Relaxed structures from a DFT study of N on O's site near the interface of Al2O3 on Al0.25Ga0.75N(0001)

They can include metastable forms and reference structures, such as a clean host or a free molecule. Learned potentials proposed many of the starting structures, and made any amorphous part.

A periodic cell (Al71Ga56H4N76O78, charge -1), relaxed in r2SCAN:
285
Lattice="11.4785 0 0 -0.4415 11.47 0 -0.3357 -0.4538 23.5157" pbc="T T T"
N 3.519 0.865 0.012
N 5.593 3.156 0.047
N 2.547 3.976 0.134
N 10.97 4.783 0.121
N 7.853 5.457 0.087
N 0.834 10.082 0.079
N 0.374 1.668 0.2
N 8.739 2.378 0.172
N 4.724 6.266 0.203
N 6.932 8.549 0.19
N 6.556 0.14 0.32
N 1.755 7.066 0.284
N 10.069 7.83 0.343
N 3.968 9.314 0.255
N 9.138 10.902 0.305
Al 5.202 1.431 0.717
Ga 2.2 2.152 0.715
Ga 10.49 2.992 0.745
Ga 7.364 3.693 0.693
Ga 4.342 4.449 0.763
Ga 1.237 5.24 0.803
Ga 9.579 5.99 0.799
Ga 6.56 6.758 0.757
Al 3.51 7.558 0.835
Al 5.704 9.799 0.836
Ga 2.594 10.605 0.758
Ga 10.955 11.317 0.784
Al 8.308 0.683 0.864
Ga 0.373 8.342 0.852
Ga 8.659 9.078 0.859
N 5.181 1.375 2.673
N 2.162 2.15 2.7
N 10.525 2.955 2.708
N 7.405 3.704 2.701
N 4.323 4.471 2.732
N 6.529 6.773 2.741
N 3.407 7.543 2.732
N 5.669 9.874 2.744
N 2.564 10.654 2.727
N 10.958 11.357 2.746
N 8.252 0.663 2.757
N 1.248 5.289 2.763
N 9.619 5.997 2.767
N 0.406 8.292 2.8
N 8.734 9.075 2.805
Al 6.513 0.163 3.324
Al 3.454 0.916 3.328
Ga 0.372 1.68 3.342
Ga 8.743 2.453 3.343
Ga 5.645 3.174 3.315
Ga 2.555 3.958 3.333
Ga 7.837 5.485 3.348
Ga 4.763 6.267 3.342
Ga 3.883 9.348 3.334
Ga 10.955 4.733 3.372
Al 1.692 7.031 3.369
Ga 10.072 7.795 3.363
Ga 6.963 8.559 3.381
Ga 0.816 10.104 3.384
Ga 9.172 10.869 3.374
N 6.524 0.165 5.235
N 3.408 0.885 5.252
N 0.314 1.711 5.312
N 8.787 2.462 5.314
N 5.647 3.201 5.283
N 2.544 3.963 5.296
N 10.928 4.694 5.342
N 7.814 5.53 5.314
N 4.796 6.301 5.313
N 1.667 7.023 5.274
N 10.036 7.826 5.329
N 3.842 9.373 5.297
N 0.828 10.115 5.341
N 9.175 10.825 5.342
N 6.992 8.548 5.35
Ga 11.389 -0.094 5.948
Ga 8.288 0.666 5.913
Ga 5.18 1.415 5.89
Ga 2.1 2.178 5.933
Al 10.505 2.946 5.94
Ga 7.419 3.722 5.909
Ga 4.321 4.494 5.88
Ga 1.221 5.242 5.939
Ga 9.606 6.016 5.911
Al 6.533 6.795 5.898
Ga 3.431 7.569 5.905
Ga 0.344 8.315 5.923
Al 8.735 9.073 5.918
Ga 5.638 9.853 5.898
Al 2.553 10.619 5.912
N 5.159 1.435 7.847
N 4.265 4.487 7.83
N 6.532 6.8 7.795
N 8.748 9.09 7.823
N 2.564 10.6 7.817
N -0.062 -0.057 7.916
N 8.282 0.698 7.881
N 2.055 2.22 7.92
N 10.493 2.898 7.86
N 7.438 3.694 7.874
N 1.243 5.217 7.923
N 9.612 6.008 7.863
N 3.426 7.615 7.867
N 0.339 8.308 7.881
N 5.583 9.866 7.855
Ga 5.626 3.226 8.425
Ga 4.757 6.293 8.4
Ga 6.958 8.611 8.436
Ga 6.499 0.181 8.492
Ga 3.394 0.914 8.498
Al 0.327 1.684 8.531
Al 8.744 2.439 8.46
Al 2.564 3.963 8.467
Ga 10.897 4.716 8.501
Ga 7.837 5.519 8.469
Ga 1.668 7.045 8.492
Ga 10.049 7.787 8.505
Al 3.854 9.372 8.457
Ga 0.805 10.087 8.521
Ga 9.189 10.876 8.491
N 4.76 6.277 10.324
N 8.765 2.459 10.351
N 5.595 3.263 10.365
N 2.636 3.98 10.382
N 7.8 5.538 10.43
N 6.927 8.696 10.377
N 3.846 9.411 10.356
N 9.206 10.879 10.442
N 6.45 0.197 10.457
N 3.361 0.886 10.474
N 0.295 1.686 10.487
N 10.854 4.7 10.48
N 1.67 7.025 10.473
N 10.044 7.759 10.461
N 0.843 10.042 10.49
Ga 7.393 3.711 10.911
Ga 1.214 5.197 10.885
Ga 3.474 7.594 10.94
Ga 5.119 1.507 11.022
Al 10.445 2.932 11.04
Al 4.371 4.555 10.958
Ga 6.489 6.868 10.968
Ga 8.733 9.108 11.008
Al 5.581 9.905 10.991
Ga 8.268 0.674 11.066
Ga 2.08 2.225 11.05
Ga 0.323 8.259 11.136
Al 2.545 10.594 11.104
Ga -0.066 -0.179 11.161
Ga 9.519 6.017 11.204
H 8.277 0.652 12.6
O 7.323 3.385 12.749
O 4.701 4.746 12.718
O 1.12 4.994 12.722
O 6.568 7.371 12.739
O 3.813 7.464 12.748
O 5.306 9.9 12.733
O 4.74 2.014 12.846
O 9.036 8.976 12.842
O 10.399 2.992 12.868
O 2.58 10.777 12.896
O 1.88 2.424 12.977
O 0.187 7.891 13.048
O -0.245 10.75 12.965
O 8.977 6.145 13.05
Al 5.678 3.391 13.625
Al 8.122 7.669 13.593
Al 0.52 3.537 13.652
Al 3.892 5.992 13.745
Al 5.244 8.28 13.673
Al 8.754 2.9 13.751
Al 0.784 6.383 13.784
Al 10.575 9.252 13.925
Al 4.146 10.748 13.854
Al 3.327 2.161 13.981
Al 1.143 11.171 14.174
O 8.7 1.328 14.6
O -0.411 5.423 14.634
O 2.349 6.169 14.639
O 5.564 0.397 14.822
O 4.13 3.55 14.826
O 5.018 6.714 14.839
O 6.93 8.507 14.848
Al 9.297 5.754 14.874
O 4.215 9.29 14.863
O 3.121 0.67 14.968
O 0.452 0.835 15.03
O 6.665 2.924 15.093
O 8.982 4.001 15.053
O 9.456 7.654 15.089
O 0.729 9.667 15.103
O 9.488 10.236 15.075
Al 10.172 0.488 15.242
Al 7.062 1.1 15.439
O 0.836 3.383 15.383
O 7.475 5.875 15.627
Al 8.033 9.563 15.816
Al 6.31 7.137 15.95
Al 7.477 4.129 16.224
Al -0.134 4.762 16.343
Al 4.545 0.749 16.376
Al 2.326 6.346 16.417
O 7.331 11.063 16.358
Al 0.573 1.948 16.558
Al 4.344 3.871 16.582
Al 3.999 9.029 16.571
O 2.486 8.098 16.689
O 10.332 1.303 16.765
O 9.715 5.714 16.828
Al 0.987 9.119 16.756
O 0.72 6.15 16.91
Al 9.615 7.504 17.026
O 6.179 1.33 17.054
O 3.842 2.266 17.118
O 3.242 5.104 17.247
O 5.246 7.883 17.175
O 8.044 8.485 17.235
O 5.918 4.417 17.251
O 10.82 8.789 17.312
O 3.951 10.659 17.279
O -0.18 3.42 17.554
O 8.513 3.682 17.651
Al 7.207 0.272 17.933
O 1.562 1.321 17.958
Al 9.628 2.37 17.967
O 1.561 9.799 18.337
Al 9.077 5.219 18.598
O 8.521 1.09 18.655
Al 3.331 2.223 18.821
O 9.723 7.059 18.873
Al 7.34 9.131 18.936
O 6.033 10.482 18.887
Al 5.076 7.514 18.965
Al 10.402 9.324 18.983
Al 1.608 -0.073 19.084
Al 5.889 4.544 19.099
O 2.129 3.564 19.206
O 3.739 8.706 19.207
Al 4.225 10.509 19.224
O -0.56 11.011 19.178
Al 0.297 3.353 19.349
Al 2.894 5.207 19.264
O 4.582 5.848 19.293
O 8.796 10.02 19.301
O 3.473 0.495 19.443
O 1.683 6.555 19.364
O 10.572 2.065 19.483
O 4.828 3.138 19.536
O 10.658 4.822 19.52
Al 1.965 8.365 19.525
Al 9.86 0.384 19.606
O 7.563 4.991 19.609
Al -0.177 6.569 19.701
N 6.63 7.746 19.686
O 0.142 8.427 19.94
O 1.636 -0.358 21.012
O 6.736 1.971 21.239
O 0.567 3.504 21.227
O 3.034 5.017 21.195
O 4.04 10.509 21.169
O 9.342 0.531 21.324
O 2.074 8.593 21.343
O 3.421 2.178 21.426
Al 5.25 2.83 21.423
O 5.794 4.656 21.415
Al 3.231 0.348 21.537
O 8.964 3.734 21.506
Al 7.61 5.02 21.525
O 10.868 6.284 21.47
Al 6.687 8.002 21.509
O 4.805 7.535 21.576
O 10.078 9.189 21.648
Al 0.499 9.517 21.649
O 7.201 9.659 21.552
Al 10.611 4.456 21.712
O 8.09 6.769 21.657
Al 8.357 2.009 21.787
Al 2.254 3.528 21.769
Al 4.475 5.807 21.842
Al 3.713 8.903 21.899
Al 9.658 7.453 22.026
Al 8.692 10.34 21.956
H 0.019 1.192 22.693
H 6.292 -0.38 22.81
H 1.376 6.631 22.779

A periodic cell (Al71Ga56H4N76O78, charge -1), relaxed in r2SCAN:
285
Lattice="11.4785 0 0 -0.4415 11.47 0 -0.3357 -0.4538 23.5157" pbc="T T T"
N 3.498 0.904 0.053
N 5.585 3.184 0.05
N 2.531 4.01 0.132
N 7.847 5.481 0.085
N 0.838 10.114 0.14
N 0.369 1.692 0.223
N 8.735 2.396 0.172
N 10.962 4.802 0.16
N 4.714 6.297 0.196
N 6.921 8.564 0.214
N 6.546 0.162 0.329
N 1.742 7.09 0.3
N 3.948 9.334 0.27
N 10.066 7.847 0.375
N 9.151 10.931 0.353
Al 5.196 1.459 0.726
Ga 2.189 2.192 0.74
Ga 7.358 3.715 0.689
Ga 10.48 3.005 0.767
Ga 4.333 4.477 0.758
Ga 1.234 5.265 0.826
Ga 9.564 6.01 0.822
Ga 6.55 6.775 0.763
Al 3.501 7.579 0.85
Al 5.693 9.818 0.841
Ga 2.597 10.636 0.798
Ga 10.959 11.347 0.833
Al 8.3 0.703 0.877
Ga 0.369 8.366 0.886
Ga 8.647 9.101 0.876
N 5.179 1.393 2.682
N 2.158 2.172 2.719
N 10.521 2.969 2.725
N 7.403 3.719 2.701
N 4.318 4.489 2.731
N 6.524 6.785 2.749
N 3.403 7.558 2.745
N 8.246 0.68 2.769
N 1.245 5.306 2.78
N 9.614 6.011 2.783
N 0.405 8.308 2.826
N 8.731 9.091 2.822
N 5.663 9.89 2.752
N 2.566 10.672 2.757
N 10.959 11.375 2.783
Al 6.509 0.177 3.334
Al 3.454 0.936 3.344
Ga 5.643 3.192 3.315
Ga 2.555 3.977 3.347
Ga 0.371 1.699 3.365
Ga 8.737 2.468 3.355
Ga 10.951 4.747 3.384
Ga 7.831 5.497 3.357
Ga 4.76 6.28 3.35
Al 1.691 7.046 3.387
Ga 10.068 7.81 3.378
Ga 6.957 8.573 3.387
Ga 3.884 9.362 3.351
Ga 0.818 10.119 3.409
Ga 9.167 10.885 3.389
N 6.525 0.173 5.244
N 3.41 0.894 5.265
N 0.317 1.719 5.328
N 8.787 2.469 5.323
N 5.648 3.208 5.284
N 2.547 3.972 5.305
N 7.815 5.537 5.321
N 4.797 6.308 5.318
N 1.669 7.031 5.287
N 10.037 7.833 5.341
N 3.845 9.381 5.31
N 10.93 4.701 5.351
N 6.992 8.556 5.357
N 0.831 10.123 5.36
N 9.175 10.834 5.354
Ga 8.288 0.673 5.922
Ga 5.183 1.423 5.899
Ga 2.103 2.186 5.944
Al 10.506 2.953 5.948
Ga 7.419 3.727 5.912
Ga 4.325 4.501 5.886
Ga 1.225 5.249 5.947
Ga 9.607 6.022 5.917
Al 6.535 6.802 5.901
Ga 3.435 7.576 5.914
Ga 0.347 8.322 5.934
Al 8.735 9.08 5.924
Ga 5.641 9.86 5.91
Al 2.558 10.627 5.925
Ga 11.39 -0.087 5.959
N 4.273 4.486 7.831
N 6.538 6.8 7.795
N 8.754 9.089 7.828
N 2.572 10.6 7.829
N -0.057 -0.059 7.924
N 8.286 0.697 7.889
N 5.164 1.433 7.854
N 2.061 2.219 7.925
N 10.499 2.897 7.862
N 7.441 3.691 7.871
N 1.252 5.217 7.928
N 9.618 6.005 7.867
N 3.434 7.616 7.871
N 0.346 8.308 7.888
N 5.589 9.867 7.866
Ga 5.632 3.223 8.429
Ga 4.763 6.291 8.401
Ga 6.965 8.608 8.437
Ga 6.505 0.182 8.504
Ga 3.399 0.914 8.508
Al 0.333 1.681 8.535
Al 8.749 2.44 8.458
Al 2.574 3.961 8.469
Ga 10.906 4.712 8.501
Ga 7.84 5.514 8.463
Ga 1.678 7.045 8.495
Ga 10.056 7.786 8.504
Al 3.86 9.371 8.467
Ga 0.812 10.087 8.529
Ga 9.194 10.874 8.496
N 8.774 2.457 10.342
N 4.769 6.269 10.32
N 5.604 3.252 10.365
N 2.651 3.971 10.377
N 7.807 5.523 10.417
N 6.939 8.683 10.376
N 3.857 9.403 10.366
N 9.211 10.87 10.448
N 6.461 0.193 10.475
N 3.366 0.88 10.479
N 0.302 1.674 10.483
N 10.872 4.686 10.477
N 1.687 7.02 10.47
N 10.057 7.749 10.457
N 0.854 10.035 10.497
Ga 7.4 3.7 10.913
Ga 1.234 5.191 10.875
Ga 5.119 1.504 11.036
Al 10.455 2.918 11.037
Al 4.384 4.547 10.954
Ga 6.5 6.851 10.957
Ga 3.489 7.583 10.953
Ga 8.743 9.095 11.006
Al 5.597 9.891 10.99
Ga 8.281 0.677 11.06
Ga 2.083 2.222 11.057
Ga 0.338 8.248 11.132
Al 2.557 10.589 11.11
Ga -0.059 -0.188 11.165
Ga 9.534 5.995 11.17
H 8.336 0.709 12.595
O 7.321 3.332 12.745
O 4.737 4.736 12.705
O 1.171 4.989 12.705
O 6.592 7.329 12.729
O 5.345 9.863 12.731
O 3.844 7.431 12.755
O 9.053 8.944 12.836
O 4.718 2.015 12.852
O 10.396 2.949 12.86
O 2.607 10.77 12.904
O 1.859 2.426 12.968
O 8.983 6.083 13.004
O 0.214 7.867 13.042
O -0.242 10.728 12.966
Al 5.68 3.37 13.62
Al 8.153 7.617 13.569
Al 8.746 2.792 13.728
Al 0.497 3.565 13.656
Al 5.28 8.235 13.674
Al 3.92 5.953 13.759
Al 0.802 6.358 13.778
Al 4.181 10.701 13.838
Al 10.593 9.211 13.915
Al 3.3 2.19 13.988
Al 1.158 11.187 14.165
O -0.391 5.283 14.55
O 8.673 1.243 14.637
O 2.367 6.169 14.637
O 5.541 0.37 14.82
O 4.109 3.602 14.812
Al 9.308 5.641 14.786
O 6.976 8.455 14.823
O 5.049 6.681 14.855
O 4.25 9.254 14.854
O 3.078 0.721 14.982
O 0.43 0.811 15.018
O 8.973 3.908 15.021
O 9.596 7.549 14.988
O 6.629 2.878 15.097
O 0.773 9.669 15.077
O 9.492 10.164 15.113
Al 10.17 0.428 15.253
O 0.891 3.353 15.378
Al 7.042 1.027 15.488
O 7.509 5.821 15.553
Al 8.014 9.512 15.839
Al 6.364 7.1 15.959
Al 7.46 4.085 16.181
Al -0.102 4.716 16.312
Al 4.524 0.749 16.378
Al 2.331 6.367 16.407
O 7.259 10.945 16.415
Al 0.576 1.932 16.534
Al 4.336 3.899 16.569
Al 4.043 9.048 16.569
O 2.527 8.106 16.715
Al 1.062 9.133 16.711
O 10.343 1.264 16.764
O 9.75 5.62 16.78
O 0.678 6.207 16.774
Al 9.785 7.4 16.834
O 6.179 1.275 17.061
O 3.861 2.294 17.113
O 8.132 8.214 17.073
O 5.91 4.466 17.228
O 5.291 7.909 17.167
O -0.586 8.725 17.234
O 3.827 10.664 17.249
O 3.207 5.108 17.255
O -0.179 3.398 17.529
O 8.478 3.628 17.621
O 1.576 1.356 17.93
Al 9.584 2.311 17.94
Al 7.124 0.153 18.019
O 1.435 9.817 18.368
Al 9.051 5.141 18.535
O 8.517 0.993 18.613
Al 3.3 2.266 18.797
O 9.531 7.032 18.827
Al 10.641 9.479 18.831
Al 8.081 8.311 18.893
Al 5.095 7.632 18.966
Al 1.619 0.008 19.101
Al 5.857 4.608 19.087
O 5.799 10.712 19.114
O -0.113 -0.315 19.17
O 2.097 3.591 19.22
O 3.679 8.74 19.232
O 8.945 9.805 19.186
Al 0.253 3.383 19.331
Al 2.892 5.234 19.26
O 4.569 5.936 19.275
O 1.633 6.548 19.33
Al 4.127 10.574 19.296
O 10.646 4.872 19.425
O 3.385 0.55 19.473
O 10.492 2.118 19.488
O 4.78 3.211 19.533
Al 1.918 8.345 19.542
Al 9.827 0.395 19.618
O 7.555 4.989 19.582
Al -0.242 6.577 19.7
N 6.653 7.783 19.698
O 0.071 8.385 19.883
O 1.58 -0.321 21.06
O 6.741 2.06 21.237
O 0.535 3.549 21.22
O 3.024 5.064 21.189
O 3.913 10.543 21.235
O 9.333 0.53 21.326
Al 5.234 2.877 21.414
O 5.784 4.712 21.403
O 1.998 8.589 21.359
O 3.406 2.22 21.452
O 8.968 3.769 21.509
Al 7.605 5.052 21.511
O 10.828 6.281 21.462
Al 6.679 8.066 21.511
Al 3.172 0.398 21.6
O 4.791 7.598 21.566
O 8.101 6.806 21.65
O 10.118 9.211 21.717
Al 0.484 9.57 21.734
O 7.24 9.681 21.652
Al 8.355 2.036 21.786
Al 2.234 3.573 21.758
Al 10.598 4.47 21.781
Al 4.469 5.861 21.83
Al 3.652 8.926 21.915
Al 8.723 10.358 22.013
Al 9.664 7.478 22.067
H 0.015 1.204 22.717
H 6.293 -0.365 22.82
H 1.365 6.658 22.795

A periodic cell (Al71Ga56H4N76O78, charge +5), relaxed in r2SCAN:
285
Lattice="11.4785 0 0 -0.4415 11.47 0 -0.3357 -0.4538 23.5157" pbc="T T T"
N 3.516 0.887 0.016
N 5.592 3.192 0.034
N 2.539 4.005 0.111
N 10.954 4.791 0.109
N 7.853 5.516 0.051
N 4.743 6.324 0.141
N 0.839 10.089 0.068
N 0.367 1.684 0.185
N 8.729 2.409 0.16
N 4.006 9.329 0.224
N 6.548 0.171 0.326
N 1.752 7.084 0.265
N 10.041 7.837 0.342
N 9.121 10.918 0.324
N 6.949 8.595 0.374
Al 5.186 1.47 0.729
Ga 2.194 2.177 0.707
Ga 10.486 3.003 0.745
Ga 7.359 3.729 0.679
Ga 4.327 4.493 0.73
Ga 2.598 10.621 0.744
Ga 1.227 5.262 0.789
Ga 9.584 5.999 0.816
Ga 6.538 6.732 0.838
Al 3.504 7.587 0.819
Ga 0.372 8.354 0.841
Ga 10.975 11.341 0.79
Al 8.295 0.724 0.881
Al 5.668 9.869 0.918
Ga 8.729 9.116 0.968
N 5.178 1.403 2.672
N 2.155 2.169 2.684
N 10.515 2.971 2.7
N 7.401 3.734 2.678
N 4.319 4.505 2.693
N 1.241 5.306 2.74
N 3.41 7.561 2.713
N 2.564 10.665 2.708
N 10.954 11.375 2.737
N 8.247 0.684 2.762
N 9.615 6.014 2.764
N 6.526 6.787 2.767
N 0.398 8.308 2.782
N 5.66 9.903 2.785
N 8.742 9.097 2.864
Al 3.449 0.93 3.324
Ga 0.374 1.697 3.347
Ga 5.638 3.196 3.307
Ga 2.551 3.969 3.318
Al 6.508 0.195 3.354
Ga 8.739 2.473 3.352
Ga 10.959 4.74 3.375
Ga 7.845 5.492 3.375
Ga 4.748 6.282 3.358
Al 1.692 7.045 3.359
Ga 10.088 7.801 3.394
Ga 6.958 8.583 3.415
Ga 3.87 9.362 3.353
Ga 0.819 10.117 3.381
Ga 9.178 10.907 3.407
N 6.516 0.188 5.248
N 3.399 0.904 5.239
N 0.306 1.729 5.302
N 8.773 2.482 5.308
N 5.638 3.221 5.263
N 2.536 3.982 5.269
N 10.92 4.71 5.328
N 7.811 5.545 5.316
N 4.784 6.316 5.307
N 1.654 7.038 5.256
N 10.032 7.837 5.335
N 3.831 9.389 5.296
N 0.818 10.132 5.327
N 6.982 8.568 5.361
N 9.167 10.852 5.351
Ga 8.273 0.691 5.928
Ga 5.164 1.437 5.892
Ga 2.091 2.199 5.928
Al 10.493 2.967 5.945
Ga 7.404 3.741 5.917
Ga 4.304 4.511 5.878
Ga 1.209 5.262 5.934
Ga 9.601 6.033 5.925
Al 6.522 6.814 5.905
Ga 3.409 7.589 5.902
Ga 0.338 8.337 5.927
Al 8.728 9.095 5.925
Ga 5.622 9.877 5.911
Al 2.541 10.642 5.913
Ga 11.382 -0.072 5.954
N 5.155 1.445 7.837
N 4.252 4.488 7.813
N 6.523 6.807 7.79
N 3.399 7.621 7.843
N 8.746 9.104 7.821
N 2.557 10.613 7.808
N -0.068 -0.042 7.908
N 8.27 0.708 7.881
N 2.053 2.233 7.901
N 10.483 2.917 7.854
N 7.429 3.706 7.868
N 1.224 5.225 7.902
N 9.604 6.021 7.864
N 0.327 8.323 7.871
N 5.569 9.874 7.86
Ga 5.621 3.23 8.419
Ga 4.734 6.299 8.363
Ga 6.959 8.619 8.419
Ga 6.49 0.189 8.5
Ga 3.392 0.925 8.487
Al 0.325 1.703 8.513
Al 8.739 2.447 8.457
Al 2.547 3.975 8.459
Ga 10.888 4.727 8.511
Ga 7.834 5.526 8.467
Ga 1.645 7.043 8.479
Ga 10.043 7.798 8.505
Al 3.833 9.37 8.453
Ga 0.803 10.099 8.509
Ga 9.186 10.891 8.485
N 8.757 2.458 10.343
N 4.717 6.285 10.269
N 3.813 9.388 10.346
N 5.595 3.269 10.355
N 2.609 4 10.374
N 7.79 5.55 10.431
N 1.618 7.016 10.444
N 6.932 8.691 10.354
N 9.203 10.898 10.434
N 6.437 0.189 10.47
N 3.367 0.899 10.457
N 0.296 1.714 10.457
N 10.826 4.718 10.495
N 10.03 7.773 10.464
N 0.838 10.056 10.469
Ga 7.396 3.716 10.885
Al 4.351 4.568 10.906
Ga 1.186 5.203 10.912
Ga 6.435 6.863 10.875
Ga 3.411 7.564 10.919
Al 5.561 9.876 10.945
Ga 5.112 1.52 11.021
Ga 2.084 2.234 11.008
Al 10.436 2.938 11.014
Ga 8.73 9.133 10.979
Ga -0.058 -0.133 11.098
Ga 8.255 0.681 11.063
Ga 0.316 8.278 11.104
Al 2.539 10.61 11.084
Ga 9.495 6.043 11.211
H 8.288 0.672 12.6
O 4.707 4.761 12.644
O 7.38 3.413 12.746
O 3.575 7.277 12.736
O 6.375 7.331 12.659
O 5.253 9.753 12.67
O 1.073 4.998 12.772
O 9.002 8.973 12.848
O 4.77 2.093 12.863
O 1.906 2.413 12.943
O 10.418 2.97 12.856
O -0.189 10.855 12.903
O 2.608 10.852 12.878
O 8.888 6.24 13.127
O 0.157 7.959 13.054
Al 7.909 7.7 13.393
Al 5.717 3.507 13.492
Al 4.971 8.112 13.542
Al 0.557 3.449 13.601
Al 8.819 2.921 13.725
Al 4.175 10.663 13.749
Al 3.719 5.761 13.809
Al 0.699 6.418 13.798
Al 10.653 9.4 13.763
Al 3.353 2.264 13.963
Al 1.642 -0.154 14.142
O 8.634 1.332 14.632
O 5.565 0.323 14.7
O 10.932 5.607 14.715
O 2.209 6.187 14.737
O 3.929 3.821 14.775
O 4.912 6.63 14.752
O 4.149 9.223 14.778
O 0.433 0.958 14.941
O 7.063 8.327 14.886
O 3.12 0.824 14.995
Al 9.15 5.812 14.951
O 9.58 10.26 14.964
O 6.473 3.006 15.067
O 8.947 3.981 15.079
O 0.859 9.85 15.111
Al 10.185 0.504 15.189
Al 6.939 1.27 15.193
O 0.769 3.459 15.352
O 7.41 5.789 15.641
O 9.43 7.687 15.576
Al 8.405 9.203 15.737
Al 6.212 7.021 15.817
Al 7.418 4.088 16.239
Al 4.565 0.723 16.288
Al -0.237 4.703 16.29
Al 0.556 1.973 16.527
Al 4.274 3.955 16.546
Al 2.191 6.418 16.481
Al 3.973 9.026 16.477
O 10.335 1.278 16.73
O 2.439 8.152 16.748
Al 1.081 9.367 16.776
O 7.586 10.2 16.847
O 6.377 1.081 16.851
O 9.673 5.559 16.938
O 0.518 6.255 16.935
Al 10.408 7.207 17.048
O 3.987 2.283 17.076
O 5.152 7.805 17.052
O 3.978 10.646 17.228
O 5.852 4.449 17.252
O 3.147 5.169 17.299
O -0.511 8.889 17.326
O -0.197 3.408 17.548
O 8.4 3.56 17.7
Al 7.333 -0.007 17.779
O 1.58 1.343 17.914
Al 9.567 2.268 17.945
O 7.539 7.707 18.098
O 1.692 9.888 18.419
O 8.532 0.931 18.603
Al 9.054 5.066 18.572
Al 3.306 2.235 18.738
O 9.929 7.226 18.841
Al 4.945 7.478 18.771
N 6.772 8.026 18.995
Al 10.367 9.222 18.999
Al 1.571 -0.023 19.115
Al 5.882 4.501 19.08
O 5.913 10.652 19.073
O -0.573 10.962 19.142
O 2.112 3.566 19.201
O 3.804 8.713 19.235
Al 4.087 10.583 19.18
Al 0.265 3.352 19.332
Al 2.888 5.201 19.265
O 4.628 5.878 19.327
O 1.694 6.58 19.344
O 3.435 0.564 19.441
O 10.528 2.057 19.476
O 4.794 3.153 19.526
O 10.629 4.843 19.528
Al 1.985 8.4 19.537
O 8.802 9.982 19.485
Al 9.89 0.36 19.611
O 7.528 5.136 19.566
Al -0.131 6.581 19.779
Al 7.163 9.705 19.806
O 0.201 8.486 20.026
O 1.622 -0.329 21.028
O 6.707 1.965 21.236
O 0.55 3.519 21.208
O 3.042 5.055 21.17
O 4.022 10.554 21.151
O 9.28 0.518 21.319
Al 5.217 2.825 21.403
O 5.806 4.656 21.376
O 2.15 8.577 21.352
O 3.419 2.208 21.453
O 8.919 3.766 21.466
Al 7.587 5.044 21.512
O 10.811 6.284 21.49
O 7.98 6.905 21.545
O 5.034 7.609 21.466
O 7.185 9.588 21.538
Al 3.213 0.389 21.552
Al 0.539 9.517 21.64
Al 2.245 3.551 21.74
Al 10.588 4.446 21.703
O 10.061 9.177 21.69
Al 8.329 2.03 21.778
Al 4.51 5.83 21.773
Al 3.768 8.95 21.873
Al 9.638 7.469 22.034
Al 8.771 10.362 22.012
Al 6.679 7.992 22.093
H 0.023 1.211 22.678
H 6.223 -0.299 22.815
H 1.388 6.651 22.759
